Calculated properties

Calculations on a N dopant on a C site adjacent to a P dopant on a Si site in 4H-carborundum in P63mc with r2SCAN yield an Eb for N_C^+1 + P_Si^+1 → (N_C-P_Si)^+2 (energy released on pairing) of -1.10 eV.
Calculations on the neutral Si vacancy in ZrMnSi2 in Pbam (site 4h at 0.04 0.62 0.5, Si-rich) with r2SCAN yield a defect formation energy of 2.1 eV.
With r2SCAN, we obtain for a dilute S solute in ErPdAs in Pnma (remark: it replaces As) a ΔH_soln (at solute saturation) of 1.49 eV and a misfit volume ΔV of -2.0 Å³ per solute atom.
Calculations on F on O's site in Ruddlesden-Popper SrLa2Al2O7 in I4/mmm (site 2b at 0 0 0.5, in the growth that favours it most) with r2SCAN with HSE06 band edges (remark: further charges may be stable) yield a formation energy at the VBM for charge state +1 of -3.28 eV and a formation energy at the VBM for charge state 0 of 1.07 eV.
With r2SCAN, we obtain for an isolated Al impurity in ScHf4N5 in I4/m (remark: it replaces Hf; with a chemical potential of -2.08 eV for the replaced atom) a ΔH_sol (elemental solute reference) of 0.07 eV.
Calculations on the (010) face of disodium disulfate (Na2S2O7) in P-1 (outermost layer O, subsurface O and Na, from the bulk band edges) with r2SCAN yield an ionisation energy of 8.0 eV.
Calculations on a Ga dopant on a Hf site adjacent to a Sr dopant on a Hf site in ordered Hf0.5Zr0.5O2 in Pc (an ordered alloy) with r2SCAN (remark: the host may rearrange around Ga_Hf–Sr_Hf(0)) yield an Eb for Ga_Hf^0 + Sr_Hf^0 → (Ga_Hf-Sr_Hf)^0 (energy released on pairing) of 1.21 eV.
Calculations on antisite O on the S sublattice in Nd2Ti2O5S2 in I4/mmm (in the growth that favours it most) with r2SCAN with HSE06 band edges yield a formation energy at the VBM for charge state +1 of 0.64 eV and a formation energy at the VBM for charge state 0 of 0.66 eV.